DFT results

- CoAl in Pm-3m, No. 221: DFT-PBEsol (remark: not checked against measurements) area-normalised bulk conductance in the ballistic limit ([1-10] direction, 300 K) 0.436 ×10¹⁵ S/m²
- RhSi in Pnma, No. 62, isolated 0.31 nm thick (010) slab, 2 monolayers, 300 K, transport along [001]: RPBE on rescaled r2SCAN geometries (remark: not checked against measurements; very sensitive to the Fermi level) ballistic conductance normalised to width 1.90 G₀/nm, Sharvin conductance per unit cross section G_Sh/A 0.472 ×10¹⁵ S/m², per-area ballistic conductance ratio (G/A)/(G/A)_bulk 2.08, conductivity ratio σ/σ_bulk assuming equal, constant relaxation times 2.10
- 4H polytype of SiC (P6₃mc) with arsenic substituted for 6.25% of its silicon atoms (3.0×10²¹ dopants per cm³), ordered array of neutral impurities on quasi-cubic (k) sites, 4 nearest-neighbor C, pure host's r2SCAN lattice, local symmetry 3m, spin-orbit coupling neglected: LAK on r2SCAN geometries (remark: not checked against measurements; another form is close in energy, and other methods may prefer it) Fermi energy referenced to the CBM (RBA, dopant-free host, same electron density) 0.533 eV, rigid-band density of states at the Fermi level of the undoped host at the same electron concentration 1.1e+22 per eV per cm³
- CuAl in C2/m, No. 12, Cu_{i} defect, cell_angle_beta 125: RPBE (remark: not checked against measurements) effective energy of formation of the defect at 300 °C, stoichiometric crystal 0.47 eV
- H-terminated Si0.5Ge0.5(100)-(2×1) surface with one H per dimer atom, etch step (*Ge)2(*SiH)GeH + HF(g) + HF(g) → (*Ge)2(*SiH)GeF + HF(g) + H2(g) (HF replacing H, with a second HF as the proton's relay), cell area 1.22 nm²: transition-state theory on ωB97M-V//r2SCAN+rVV10 (remark: r2SCAN+rVV10 missed its lab check on barriers; one random arrangement of the alloy) log10(k/s⁻¹) from the adsorbed state at 25 °C -8.2, log10(k/s⁻¹) from the adsorbed state at 250 °C 0.2, log10(k/s⁻¹) from the adsorbed state at 600 °C 4.7
- GaF3 in amorphous form, reaction Ga(CH3)* + F* + Al(CH3)3(g) → Ga(CH3)2* + AlF(CH3)2(g) at a top Ga atom (originally bonded to 5 F), cell area 1.39 nm²: rev-vdW-DF2//r2SCAN+rVV10 (remark: not checked against measurements; a state may be metastable; one site of one small amorphous model) reaction energy of ligand uptake -0.35 eV
- isolated neutral K–Pd diatomic system, lowest-lying state found, central collision (b = 0), energy in the centre-of-mass frame: scalar-relativistic r2SCAN (remark: not checked against measurements) r_min(E = 1000 eV) 0.580 angstrom, r_min(E = 3000 eV) 0.3953 angstrom
- monoclinic HfO2 in P21/c, No. 14, Li_{Hf} defect, μ_tot(q = +1) = 2 μB, μ_tot(q = 0) = 1 μB: DD-r2SCAN (remark: the same atoms are lower as another defect; such values missed their lab check) vertical luminescence energy for conduction-band electron capture, initial defect charge +1 3.91 eV
- gas-phase reaction Ru(C2H5)Cp(CO)2 + cyclo[OSiH2OSiH2OSiH2OSiH2] → Ru(OSiH2OSiH2OSiH2OSiH2CH2CH3)Cp(CO)2, second reactant: a molecular model of a siloxane ring of four Si; surface modeled: silica: transition-state theory with Eckart tunneling on ωB97M-V//ωB97X-D3(BJ) (remark: not checked against measurements; part of the path wasn't followed, so the barrier may be higher) log10(k_∞/cm³ molecule⁻¹ s⁻¹) at 100 °C -49.1, log10(k_∞/cm³ molecule⁻¹ s⁻¹) at 200 °C -42.2, log10(k_∞/cm³ molecule⁻¹ s⁻¹) at 300 °C -37.7, log10(k_∞/cm³ molecule⁻¹ s⁻¹) at 400 °C -34.5
- gas-phase reaction LuBr3 → LuBr2 + Br: ωB97M(2)//PBE0-D3(BJ) (remark: not checked against measurements) bond dissociation enthalpy at 298 K 432.0 kJ/mol
- amorphous form of InGaZnO4, O atom (bonded to 1 In, 1 Ga and 2 Zn at 1.93 to 2.16 Å), non-defective cell, melt-quench realization 6: DFT-r2SCAN (remark: such values missed their lab check; a learned potential made the glass) ¹⁷O C_Q -1.06 MHz, η_Q 0.27
- polar orthorhombic (Pca21) Hf0.5Zr0.5O2 with Ce on 6.25% of the cation sites, film orientation (111), +1% biaxial strain, Hf15Zr15Ce2O64 simulation cell, one quasi-random structure: DFT-PBEsol (remark: not checked against measurements) cell parameter a 5.280 angstrom, b 5.086 angstrom, c 5.103 angstrom
- TaSi2 in P6222, Si vacancy: r2SCAN + dilute-defect thermodynamics with r2SCAN vibrations (remark: this method missed its lab check on diffusion in compounds) base-10 logarithm of the equilibrium number of defects per lattice site at 400 °C in the stoichiometric compound -14.5, log10 c_eq (per lattice site) at 400 °C, Si-rich by 0.2 at.% -20.7, log10 c_eq (per lattice site) at 400 °C, Ta-rich by 0.2 at.% -7.5
- Nb(110) whose terrace holds 3.3 Br atoms per nm², etch step *NbBr3 + *Br → NbBr4(g) (the Nb is an adatom, and takes Br from the terrace), cell area 1.23 nm²: r2SCAN+rVV10 (remark: other bonds change too) zero-point-energy contribution to the activation barrier -0.02 eV
- wurtzite GaN in P63mc, No. 186, Na_{Ga} defect, charge +1, spin 3/2, about C3v symmetry, nucleus: Ga with 4 N at 1.94 to 1.95 Å, 3.45 Å from the atom with the most spin, mean of 3 alike: DFT-HSE06 (remark: the sign means little, as η is near 1) ⁶⁹Ga quadrupole coupling constant 2.19 MHz, quadrupolar asymmetry parameter η_Q 0.96
- SiO2 on (001) silicon under 1.5% in-plane biaxial compression, Si atom (bonded to 1 O at 1.59 Å and 2 Si at 2.29 to 2.30 Å; 0.0 Å from the defect's centre; 1.0 Å into the Si from the interface) at a Si dangling bond (backed by two Si and one O) (charge +1; 1.0 Å into the Si from the interface) in a stack: DFT-HSE06 (remark: one small model of the interface) ground-state intrinsic atomic orbital (IAO) charge on the silicon atom 0.90 e
- gaseous IrOBr2, name: dibromooxoiridium: CCSD(T)//ωB97X-D3(BJ) (remark: not checked against measurements) first vertical ionization energy 9.24 eV, adiabatic ionization energy (AIE) 9.20 eV, EA_vert 2.46 eV, adiabatic electron affinity EA_ad 2.84 eV, E(neutral) − E(anion) at the anion's equilibrium geometry 3.23 eV
- V2AlC in P63/mmc, No. 194, interstitial copper diffusion: DFT-r2SCAN m_Cu, lowest-energy state 0.0 Bohr magnetons, defect relaxation volume in the ground state 11.4 Å³, nearest copper-aluminum separation in the lowest-energy state 2.14 angstrom, nearest copper-vanadium separation in the lowest-energy state 2.69 angstrom
- isolated neutral P–Se diatomic system, lowest-energy electronic solution found, vs. two non-interacting atoms: scalar-relativistic PBE0 (remark: not checked against measurements) interatomic potential energy U(r) at r = 1.8 Å -2.794 eV, interatomic potential energy U(r) at r = 2 Å -3.816 eV
- uncovered Ru(0001) surface, reaction WCl4* → WCl3* + Cl* (further dissociation; following WCl5 → WCl4* + Cl*; the grafted W is bonded to four Ru of the surface), surface supercell of 1.01 nm²: r2SCAN+rVV10 (remark: not checked against measurements) energy change of the reaction -0.22 eV, ΔE_r to the product at the lowest-energy site found -0.58 eV
- Sc-substituted polar orthorhombic ZrO2 with Sc on 6.25% of cation sites and 1.56% of the O sites vacant to compensate it, (111) layer strained biaxially by +1%, random alloy modelled by a single Zr30Sc2O63 SQS, no domain walls, long axis as 1 and polarization direction as 3, fluorite taken as the nonpolar reference: r2SCAN+rVV10 (remark: not checked against measurements) piezoelectric coefficient e33 -1.26 C m⁻², piezoelectric coefficient e31 -1.69 C m⁻², piezoelectric coefficient e32 -1.78 C m⁻², piezoelectric coefficient e15 -0.25 C m⁻², piezoelectric coefficient e24 0.74 C m⁻²
- gaseous ScCl3(SMe2), name: trichloro(dimethyl sulfide)scandium: binary-encounter-Bethe (BEB) theory on Hartree-Fock orbitals with an ωB97M-V threshold (remark: not checked against measurements; Hartree-Fock's electronic state may differ from DFT's) total EI cross section (12 eV) 0.185 Å², total EI cross section (15 eV) 2.57 Å², total EI cross section (20 eV) 7.58 Å², total EI cross section (30 eV) 14.4 Å², total EI cross section (50 eV) 19.9 Å², total EI cross section (70 eV) 20.9 Å²
- clean (111) surface of platinum, reaction [C2H4O]H* + MoO2Cl2 → [C2H4O]MoO2Cl* + HCl at a full inhibitor layer of ethanol (bound by EtOH → C2H5O* + ½ H2; 4.2 per nm²), 1.67 nm² slab cell, gas phase at 10 Pa: transition-state theory on r2SCAN+rVV10 (remark: not checked against measurements; an unconfirmed saddle; the reference layer relaxed to a lower form; with estimated vibrations) Arrhenius activation energy of the reaction from the adsorbed state at 400 °C 0.52 eV, log10 A (s⁻¹), reaction from the adsorbed state, 400 °C 13.2, common logarithm of the forward reaction rate coefficient (per second, from the adsorbed state) at 400 °C 9.3, log10 of the backward rate constant (s⁻¹) at 400 °C 11.6, log10 of the reactive sticking probability at 400 °C -3.0
- substitutional Sb on a threefold-coordinated Si site with three C neighbors near the 4H-SiC/SiO2 interface (polar faces), 0.8 Å from the SiO2/4H-SiC(0001) Si-face interface (interface 1), on the 4H-SiC side: DFT-HSE06 (remark: one site in one model; this method missed its lab check) +1/0 trap level above the valence band edge of 4H-SiC 0.37 eV
- gas-phase dissociative ionization e⁻ + Y(vinyl)Cl2 → Y(vinyl)Cl⁺ + Cl + 2 e⁻: r2SCAN-D4//ωB97X-D3(BJ) (remark: not checked against measurements) E_th (thermochemical, 0 K) 11.27 eV
- the gas-phase reaction [Ga(OEt)3]2 → 2 Ga(OEt)3: a collision-limit estimate on r2SCAN-D4//PBE0-D3(BJ) (remark: not checked against measurements) log₁₀ of the upper-bound high-pressure-limit rate coefficient in s⁻¹ at 200 °C -3.0, log₁₀ of the upper-bound high-pressure-limit rate coefficient in s⁻¹ at 300 °C 0.9, log₁₀ of the upper-bound high-pressure-limit rate coefficient in s⁻¹ at 400 °C 3.7
- AlMe3 adsorbed on a free monolayer of h-BN, molecularly adsorbed at 0.74 per nm²: r2SCAN+rVV10 (remark: not checked against measurements) binding energy relative to ½ Al2Me6(g) (negative = more stable than the free dimer) -0.03 eV
- thiophene adsorbed on fluorinated α-Al2O3(0001), with 15.3 bridging F per nm², molecularly adsorbed at 0.73 per nm²: ωB97M-V//r2SCAN+rVV10 (remark: not checked against measurements) adsorbate binding energy E_b (more negative = stronger binding) -0.37 eV
- Ti in P63/mmc, No. 194, interstitial boron diffusion, direction of maximum diffusivity, which lies in the (001) plane: PBEsol + harmonic transition-state theory on rescaled r2SCAN geometries and vibrations (remark: the same calculation in r2SCAN missed its lab check on diffusivities) base-10 logarithm of the diffusivity D (m²/s) at 100 °C -19.9, base-10 logarithm of the diffusivity D (m²/s) at 400 °C -13.6, base-10 logarithm of the diffusivity D (m²/s) at 800 °C -10.6, Arrhenius activation energy E_a of diffusion at 400 °C 1.06 eV, log10 of the diffusion pre-exponential factor D_0 (m²/s) at 400 °C -5.7
- single Mo adatom on Cu(111) with 0.25 ML Bi substituted into the top layer: RPBE (remark: not checked against measurements; the adatom is metastable, as it's lower once it enters or rearranges the surface; functionals disagree on its spin; the added element's arrangement is assumed) minimum activation energy for surface diffusion by hopping 0.467 eV, energy barrier for the exchange mechanism with a surface atom 0.689 eV
- O-centered Hf₂O dangling bond near the monolayer WSe2–amorphous HfO2 interface after H addition, within non-crystalline HfO2, 1.5 Å from interface no. 1: HSE06+D3(BJ) (remark: one site in one model; a lower structure may be missing; not checked against measurements) binding energy (positive if bound) relative to a free H atom (Fermi level at the VBM of monolayer WSe2) 3.99 eV, binding energy (positive if bound) relative to a free H atom (Fermi level at mid-gap of monolayer WSe2) 3.11 eV, binding energy (positive if bound) relative to a free H atom (Fermi level at the CBM of monolayer WSe2) 2.24 eV
- amorphous In-Ga-Zn oxide (In:Ga:Zn = 2:1:1), In atom (neighbours O at 2.12, 2.22, 2.23, 2.26, 2.31 and 2.31 Å; nearest metal Zn at 3.17 Å; 4.57 Å from the defect) at an O vacancy (charge +1; the missing O was bonded to 3 In and 1 Ga; nearest metals In at 1.9 Å, In at 2.0 Å, Ga at 2.4 Å, In at 2.8 Å and Zn at 3.3 Å): DFT-r2SCAN (remark: not checked against measurements; a learned potential made the glass; it may ionize in a larger cell; this method's Ga and In couplings were 30 to 70% too small in two measured radicals; the isotropic part lacks core polarization; this form is never the stable one in HSE06) isotropic hyperfine constant A_iso of ¹¹⁵In 168 MHz, principal hyperfine parameter A_ii of ¹¹⁵In (smallest in magnitude) 165 MHz, principal value of A(¹¹⁵In) with the second-largest magnitude 165 MHz, principal value of A(¹¹⁵In) with the largest magnitude 173 MHz